CsRbAuSb (space group P2$_{1}$/m, No. 11) by r2SCAN+rVV10 -> 1D u$_{rms}$(Cs) at 298 K 0.195 angstrom, 1D u$_{rms}$(Rb) at 298 K 0.180 angstrom, 1D u$_{rms}$(Au) at 298 K 0.173 angstrom, 1D u$_{rms}$(Sb) at 298 K 0.167 angstrom